Calculated properties

r2SCAN + spin-orbit coupling run on RbSrVCl6 [P312] finished: orbital moment per V atom (M ∥ c) = -0.021 μ_B, V orbital magnetic moment (spin quantization axis along [1 −1 0]) = -0.037 μ_B
r²SCAN run on EuRh₃C [Pm-3m, No. 221] finished: net magnetic moment μ = 0.00 Bohr magnetons per atom
r2SCAN+U+rVV10 run on KPbMnBr₅ [C2/c, No. 15] finished: distance to the convex hull = 74 meV atom⁻¹, volumetric mass density = 4.08 g cm⁻³, DFT+SOC formation energy = -1.270 eV per atom
r²SCAN run on Hf₃ZrAs₂P₂ [P3m1, No. 156] (remark: metallic, and in good metals electrons carry most of the heat) finished: bulk/shear modulus ratio = 1.67, longitudinal wave speed cL = 5.26 km s⁻¹, transverse wave speed cT = 3.04 km s⁻¹, average elastic wave velocity vm = 3.37 km s⁻¹, Debye temperature θD = 377 K, minimum lattice thermal conductivity κ_min = 0.89 W/(m·K)
r²SCAN run on Ca₂Ni₄ZnAs₃ [P-4m2, No. 115] finished: spectral reflectance R(λ) at 450 nm = 43 %, spectral reflectance R(λ) at 550 nm = 53 %, spectral reflectance R(λ) at 633 nm = 56 %, spectral reflectance R(λ) at 650 nm = 56 %
r²SCAN run on Sc₂MgRh₂ [Immm, No. 71] finished: ΔHf = -0.74 eV per atom
r²SCAN run on GdCmV₂O₈ [I-4m2, No. 119] finished: electron DOS mass mde = 0.88 m_0, NC (300 K) = 2.1e+19 cm^-3, energy offset of the next same-spin conduction band = 0.58 eV, energy distance to the bottom of the conduction band of opposite spin = 0.04 eV, mh* = 12 m_0, m*_DOS,h = 11 m_0
r²SCAN run on K₃HgNp₂O₉ [P-3m1, No. 164] finished: net magnetic moment μ = 0.00 Bohr magnetons per atom
r²SCAN run on YScNiRu [P4mm] finished: ⟨V_Bader⟩(Y) = 14.8 Å^3, ⟨V_Bader⟩(Sc) = 10.6 Å^3, ⟨V_Bader⟩(Ni) = 21.0 Å^3, ⟨V_Bader⟩(Ru) = 24.1 Å^3
r²SCAN run on V2RhGa [P4/mmm] finished: average volume per atom = 13.7 A^3/atom
r2SCAN+rVV10 run on TlGaZrCl₆ [P-31c, No. 163] finished: 6s-projected electron count per Tl site in the occupied bands = 2.0, VBM-referenced center of mass of the occupied Tl 6s partial DOS = -3.36 eV, 6p-projected electron count per Tl site in the occupied bands = 0.7, 4s-projected electron count per Ga site in the occupied bands = 1.9, VBM-referenced center of mass of the occupied Ga 4s partial DOS = -2.31 eV, 4p-projected electron count per Ga site in the occupied bands = 0.8
r²SCAN run on full-Heusler Fe2TaAl [Fm-3m] finished: bulk modulus B = 239 GPa
r²SCAN run on TiNbB₂ [Amm2, No. 38] finished: spectral reflectance R(λ) at 450 nm = 44 %, spectral reflectance R(λ) at 550 nm = 48 %, spectral reflectance R(λ) at 633 nm = 51 %, spectral reflectance R(λ) at 650 nm = 52 %
r2SCAN+rVV10 shifted to the HSE06 gap run on Cs₂Pd₃Te₄ [Fmmm, No. 69] finished: n(0) = 3.00, ε∞ = 9.01, refractive index at 589 nm = 4.27, long-wavelength refractive-index anisotropy = 0.183, Δn at 589 nm = 0.754, energy at which direct absorption first reaches 1 per micrometre = 1.47 eV
r2SCAN+rVV10 run on PmCuPBr [R-3m, No. 166] finished: electron DOS mass mde = 1.7 m_0, NC (300 K) = 5.7e+19 cm^-3, energy distance from the lowest conduction band to the next = 0.79 eV, mh* = 2.0 m_0, m*_DOS,h = 3.6 m_0, valence-band effective DOS at 300 K = 1.7e+20 cm^-3
r²SCAN run on MoMnB₃ [Cmcm, No. 63] finished: ε2^inter(0.5 eV) = 65, ε2^inter(0.75 eV) = 48, ε2^inter(1 eV) = 46, ε2^inter(1.25 eV) = 40, ε2^inter(1.5 eV) = 37, ε2^inter(2 eV) = 22
r²SCAN run on NaIn(BF₄)₂ [P-3, No. 147] finished: first-neighbor distance r(B–F) = 1.40 Å, first-neighbor distance r(Na–F) = 2.27 Å, first-neighbor distance r(In–F) = 3.01 Å
r2SCAN+rVV10 run on Cs₃BiSe₃ [P2₁3, No. 198] finished: pressure coefficient of the band gap dE_g/dP = -1.6 meV/GPa, calculated band gap volume deformation potential = 0.02 eV, calculated rate of change of the minimum vertical gap with the natural logarithm of volume = 0.06 eV, B = 12.3 GPa
r²SCAN run on Mn2Au4Zn3 [C2/m] finished: partial DOS of Mn 3d states at EF per eV and Mn atom = 0.48, partial DOS of Au 5d states at EF per eV and Au atom = 0.088, partial DOS of Zn 3d states at EF per eV and Zn atom = 0.007
r²SCAN run on SrRh2As2 [P4/nmm] finished: CIELAB lightness L* = 75, a* coordinate in CIELAB color space = 0.00, CIELAB b* = 7, C* value in CIELAB color space = 7
r²SCAN run on lithium metaplumbate (Li₂PbO₃) [C2/c, No. 15] finished: pressure coefficient of the band gap dE_g/dP = 26.1 meV/GPa, calculated band gap volume deformation potential = -2.16 eV, calculated rate of change of the minimum vertical gap with the natural logarithm of volume = -2.69 eV, B = 82.7 GPa
r²SCAN run on Y₃ScRu₈ [R3m, No. 160] finished: worst-axis ρ0λ = 17.7 ×10⁻¹⁶ Ω m², charge-current spin polarization Pj = -24 %
r²SCAN run on Hf₃ZrAl₂ [Fmm2, No. 42] finished: ε2^inter(3 eV) = 12, ε2^inter(5 eV) = 7.7
r²SCAN run on YPdAs [P6₃/mmc, No. 194] finished: mean Bader charge on yttrium atoms = 1.82 e, mean Bader charge on palladium atoms = -0.80 e, mean Bader charge on arsenic atoms = -1.02 e
r²SCAN run on Sc5N4 [R-3m] finished: ε2^inter(0.5 eV) = 33, ε2^inter(0.75 eV) = 24, ε2^inter(1 eV) = 25, ε2^inter(1.25 eV) = 10, ε2^inter(1.5 eV) = 10, ε2^inter(2 eV) = 3.1
r²SCAN run on Mg₂CrTi₃S₈ [R-3m, No. 166] finished: bulk modulus B = 82 GPa
r2SCAN+U run on SrLaFeRuO6 [Pc] finished: elastic tensor component C11 = 272 GPa, elastic tensor component C12 = 141 GPa, elastic tensor component C13 = 141 GPa, elastic tensor component C22 = 250 GPa, elastic tensor component C23 = 114 GPa, elastic tensor component C33 = 291 GPa
r2SCAN+rVV10 run on BiIrBr6 [C2] finished: average volume per atom = 31.0 A^3/atom
r2SCAN+rVV10 run on Ag₆Te₂Se [C2/c, No. 15] finished: partial DOS of Ag 4d states at EF per eV and Ag atom = 0.004, partial DOS of Te 5s states at EF per eV and Te atom = 0.001, partial DOS of Te 5p states at EF per eV and Te atom = 0.041, partial DOS of Se 4p states at EF per eV and Se atom = 0.017
r2SCAN+rVV10 run on Ra₄PoI₅ [Immm, No. 71] finished: worst-axis ρ0λ = 337 ×10⁻¹⁶ Ω m²
r²SCAN run on Cu₂FeAl [P4/mmm, No. 123] finished: ⟨V_Bader⟩(Cu) = 13.7 Å^3, ⟨V_Bader⟩(Fe) = 13.8 Å^3, ⟨V_Bader⟩(Al) = 7.1 Å^3
r²SCAN run on Ba5Al5Si [P-6m2] finished: small-sphere absorption in water over the 400–700 nm range = 15 μm²/μm³, small-sphere absorption in water over the 700–1350 nm range = 4.9 μm²/μm³